Q: What does DFT-PBEsol give for the point defect Ti(Al) (next to 1 N) in Al6C3N2 in R-3m (substituted fraction x = 1/24) (remark: doubtful)?
A: The total magnetization of the cell is 0.143 μB and the largest on-site spin moment is 0.081 μB.

Q: What does DFT (r2SCAN) give for a (11-20) film of TiV2C2 (about 7 Å thick (on the ordered crystal's own axes), with Cr for the outermost Ti)?
A: The magnetization M is 0.41 μ_B/atom.

Q: What does rVV10 give for a sheet of ZrSnSe4 in P21/m (2 layers)?
A: The m_h* (harmonic average over directions) is 0.342 m_e.

Q: What does DFT-PBEsol give for AgBO4Zn2 in I-42m?
A: The single-crystal elastic constant C13 is 139.6 GPa, the single-crystal elastic constant C33 is 164.8 GPa, the single-crystal elastic constant C44 is 54.34 GPa, the Poisson's ratio ν_H in the Hill approximation is 0.373, the polycrystalline longitudinal sound velocity is 5.963 km/s and the transverse wave speed c_T in a polycrystalline solid is 2.686 km/s.

Q: What does rVV10 give for a nanosheet of Hf3S2SeTe3 in P31m (layer count 2)?
A: The N(E) within ~0.2 eV of E_F is 0.218 states/eV per atom.

Task: estimate the DFT-PBEsol result for the point defect Au(Co) (site 3 of 4) in Co7Nb2RuTa2 in C2/m (substituted fraction x = 1/21).
Answer: lattice parameter along the a axis 8.359 Å, length of lattice vector b 4.739 Å, c 8.219 Å, average nearest-neighbor distance at the 6-coordinate dopant site 2.491 Å and ΔV/V (per-atom volumes) 1.743 %

Task: estimate the AM05 result for the (100) surface of RhAg2F8 in C2/m (9.6 Å film).
Answer: calculated electronic band gap 0.00 eV

Task: estimate the PET-OMat-S (machine-learned potential) result for P substituting for Te (next to 3 Cr and 1 Mn) in Cr3Mn3Te8 in R-3m (1 in 16).
Answer: energy of substitution 0.58 eV